1. Sc3IrO6 (No. 148): r²SCAN energy of formation -3.03 eV/atom
2. HfTiO4 (P2/c): HSE electronic permittivity 5.02, refractive index 2.24, birefringence 0.138, reflectance below the gap 0.147, electronic polarisability 8.59 Å³ per formula unit; vs experiment: HfTiO4 (orthorhombic, Pbcn): refractive index = 2.2 (film, at 550 nm, annealed, XPS Hf:Ti 0.38:0.62)
3. BaCdGe (No. 194), electrons in the conduction band: r²SCAN + spin-orbit coupling (remark: The undoped crystal's own electrons and holes change the coefficient by 10 μV/K or more up to 10²⁰ per cm³ at 300 K, up to 10²¹ at 600 K and up to 10²¹ at 900 K, and the second set's often at heavier doping and lower temperature too. Those values hang on the overlap, and on giving electrons and holes the same relaxation time. r2SCAN can close a real gap. HSE06 gives these bands no gap) highest power factor over relaxation time (300 K) 6.6 ×10¹⁰ W/(m K² s), highest power factor over relaxation time (600 K) 21 ×10¹⁰ W/(m K² s), highest power factor over relaxation time (900 K) 33 ×10¹⁰ W/(m K² s)
4. K3AuSn4 (No. 59), 300 K: r²SCAN frequency below which heat is carried (50%) 22 cm-1, frequency below which heat is carried (90%) 51 cm-1